First-principles data

Er-doped zinc-blende AlN (25% of cations replaced), zero stress, one Al36Er12N48 special quasirandom structure (SQS); DFT (r2SCAN) (remark: not checked against measurements); ΔE relative to wurtzite 110.9 meV per formula unit
In-doped zinc-blende AlN (25% of cations replaced), zero stress, one Al36In12N48 special quasirandom structure (SQS); r2SCAN+rVV10 (remark: not checked against measurements); ΔE relative to wurtzite -18.6 meV per formula unit
planar-constrained hexagonal h-AlN with 4.17% of the cations replaced by Zn and 4.17% by Si, zero stress, one Al44Zn2Si2N48 special quasirandom structure (SQS); HSE06 on r2SCAN+rVV10 geometries (remark: not checked against measurements); ΔE relative to wurtzite 246.7 meV per formula unit
Y-doped zinc-blende Al0.67Sc0.33N (12.5% of cations replaced), zero stress, one Al26Sc16Y6N48 special quasirandom structure (SQS); DFT (PBEsol) (remark: not checked against measurements); ΔE relative to wurtzite 143.5 meV per formula unit
cubic rocksalt (B1) GaN with 41.7% lutetium substitution on the cation sublattice, zero stress, one Ga28Lu20N48 special quasirandom structure (SQS); r2SCAN+rVV10 (remark: this method missed its lab check); ΔE relative to wurtzite 299.7 meV per formula unit
cubic rocksalt (B1) GaN with 4.17% yttrium substitution on the cation sublattice, zero stress, one Ga46Y2N48 special quasirandom structure (SQS); DFT (PBEsol) (remark: the same calculation in r2SCAN+rVV10 missed its lab check); ΔE relative to wurtzite 782.5 meV per formula unit
layered hexagonal AlN alloyed with In (41.7% of the cation sublattice), flat layers imposed, zero stress, one Al28In20N48 special quasirandom structure (SQS); DFT (r2SCAN) (remark: not checked against measurements); ΔE relative to wurtzite 356.1 meV per formula unit
nonpolar layered hexagonal GaN with its layers held flat and magnesium substituting for 4.17% of the cations and oxygen for 4.17% of the anions, zero stress, one Ga46Mg2N46O2 special quasirandom structure (SQS); DFT (PBEsol) (remark: not checked against measurements); ΔE relative to wurtzite 425.6 meV per formula unit
planar-constrained hexagonal h-AlN with 12.5% of the cations replaced by Ca and 12.5% by Zr, zero stress, one Al36Ca6Zr6N48 special quasirandom structure (SQS); DFT (PBEsol) (remark: not checked against measurements); ΔE relative to wurtzite 128.4 meV per formula unit
cubic rocksalt (B1) Ga0.75Sc0.25N with 8.33% boron substitution on the cation sublattice, zero stress, one Ga32Sc12B4N48 special quasirandom structure (SQS); HSE06 on r2SCAN+rVV10 geometries (remark: the same calculation in r2SCAN+rVV10 missed its lab check); ΔE relative to wurtzite 475.0 meV per formula unit
layered hexagonal ZnO alloyed with Mg (41.7% of the cation sublattice), flat layers imposed, zero stress, one Zn28Mg20O48 special quasirandom structure (SQS); DFT (LDA) (remark: not checked against measurements); ΔE relative to wurtzite 29.6 meV per formula unit
planar-constrained hexagonal h-GaN with 16.7% of the cations replaced by Mg and 16.7% by Ti, zero stress, one Ga32Mg8Ti8N48 special quasirandom structure (SQS); DFT (PBEsol) (remark: not checked against measurements); ΔE relative to wurtzite 231.6 meV per formula unit
planar-constrained hexagonal h-GaN with 4.17% of the cations replaced by Zn and 2.08% by Ta, zero stress, one Ga45Zn2TaN48 special quasirandom structure (SQS); r2SCAN+rVV10 (remark: not checked against measurements); ΔE relative to wurtzite 443.6 meV per formula unit
B-doped zinc-blende Al0.67Sc0.33N (4.17% of cations replaced), zero stress, one Al30Sc16B2N48 special quasirandom structure (SQS); DFT (PBEsol) (remark: not checked against measurements); ΔE relative to wurtzite 101.2 meV per formula unit
layered hexagonal polymorph of ZnO (kept unbuckled) with magnesium on 50% of all metal sites and every other basal plane left dopant-free, Zn24Mg24O48 periodic cell, no epitaxial constraint, relaxed lattice; HSE06 on r2SCAN+rVV10 geometries (remark: not checked against measurements); ΔE relative to wurtzite 27.2 meV per formula unit
layered hexagonal AlN alloyed with Y (33.3% of the cation sublattice), flat layers imposed, zero stress, one Al32Y16N48 special quasirandom structure (SQS); HSE06 on r2SCAN+rVV10 geometries (remark: not checked against measurements); ΔE relative to wurtzite 199.8 meV per formula unit
planar-constrained hexagonal h-GaN with 8.33% of the cations replaced by Zn and 8.33% by Ti, zero stress, one Ga40Zn4Ti4N48 special quasirandom structure (SQS); DFT (LDA) (remark: not checked against measurements); ΔE relative to wurtzite 365.4 meV per formula unit
layered hexagonal Al0.75Sc0.25N alloyed with Ga (8.33% of the cation sublattice), flat layers imposed, zero stress, one Al32Sc12Ga4N48 special quasirandom structure (SQS); r2SCAN+rVV10 (remark: not checked against measurements); ΔE relative to wurtzite 137.4 meV per formula unit
layered hexagonal (held flat) GaN with In on 50% of the cation sites, stress-free, one quasi-random Ga24In24N48 cell; HSE06 on r2SCAN+rVV10 geometries (remark: not checked against measurements); ΔE relative to wurtzite 387.4 meV per formula unit
layered hexagonal (held flat) AlN with Zn on 25% of the cation sites and Si on 25% of the cation sites, stress-free, one quasi-random Al24Zn12Si12N48 cell; DFT (r2SCAN) (remark: not checked against measurements); ΔE relative to wurtzite 402.4 meV per formula unit
zinc blende AlN with Li on 4.17% of the cation sites and V on 4.17% of the cation sites, stress-free, one quasi-random Al44Li2V2N48 cell; DFT (LDA) (remark: not checked against measurements; a structure has almost no gap, so the k-mesh may be too coarse); ΔE relative to wurtzite 74.3 meV per formula unit
cubic rocksalt (B1) Al0.67Sc0.33N with 8.33% gallium substitution on the cation sublattice, zero stress, one Al28Sc16Ga4N48 special quasirandom structure (SQS); HSE06 on r2SCAN+rVV10 geometries (remark: the same calculation in r2SCAN+rVV10 missed its lab check); ΔE relative to wurtzite 153.6 meV per formula unit
zinc blende Al0.75Sc0.25N with Ca on 12.5% of the cation sites and compensating vacancies on 4.17% of the N sites, stress-free, one quasi-random Al30Sc12Ca6N46 cell; r2SCAN+rVV10 (remark: not checked against measurements); ΔE relative to wurtzite 124.4 meV per formula unit
planar-constrained hexagonal h-AlN doped with Si on 18.8% of cation sites and charge-balanced by 6.25% cation vacancies, zero stress, one Al36Si9N48 special quasirandom structure (SQS); DFT (PBEsol) (remark: not checked against measurements); ΔE relative to wurtzite 192.7 meV per formula unit
layered hexagonal (held flat) AlN with Mg on 16.7% of the cation sites and Zr on 16.7% of the cation sites, stress-free, one quasi-random Al32Mg8Zr8N48 cell; HSE06 on r2SCAN+rVV10 geometries (remark: not checked against measurements); ΔE relative to wurtzite 97.6 meV per formula unit
zinc blende GaN with Gd on 16.7% of the cation sites, stress-free, one quasi-random Ga40Gd8N48 cell; DFT (r2SCAN) (remark: not checked against measurements); ΔE relative to wurtzite 45.0 meV per formula unit
zinc blende GaN co-doped with 8.33% Sr and 8.33% Sn on the cation sites, zero stress, one Ga40Sr4Sn4N48 special quasirandom structure (SQS); DFT (LDA) (remark: not checked against measurements); ΔE relative to wurtzite 13.6 meV per formula unit
planar-constrained hexagonal h-AlN with 12.5% of the cations replaced by Zn and 12.5% by Zr, zero stress, one Al36Zn6Zr6N48 special quasirandom structure (SQS); HSE06 on r2SCAN+rVV10 geometries (remark: not checked against measurements); ΔE relative to wurtzite 164.4 meV per formula unit
zinc blende AlN co-doped with 16.7% Zn and 16.7% Zr on the cation sites, zero stress, one Al32Zn8Zr8N48 special quasirandom structure (SQS); DFT (LDA) (remark: not checked against measurements); ΔE relative to wurtzite 34.4 meV per formula unit
rock salt Al0.75Sc0.25N with P on 8.33% of the anion sites, zero stress, one Al36Sc12P4N44 special quasirandom structure (SQS); DFT (r2SCAN) (remark: the same calculation in r2SCAN+rVV10 missed its lab check); ΔE relative to wurtzite 330.9 meV per formula unit
cubic rocksalt (B1) Al0.67Sc0.33N with 2.08% indium substitution on the cation sublattice, zero stress, one Al31Sc16InN48 special quasirandom structure (SQS); HSE06 on r2SCAN+rVV10 geometries (remark: the same calculation in r2SCAN+rVV10 missed its lab check); ΔE relative to wurtzite 124.4 meV per formula unit
cubic rocksalt (B1) Al0.83Sc0.17N with 8.33% lutetium substitution on the cation sublattice, zero stress, one Al36Sc8Lu4N48 special quasirandom structure (SQS); DFT (PBEsol) (remark: the same calculation in r2SCAN+rVV10 missed its lab check); ΔE relative to wurtzite 121.0 meV per formula unit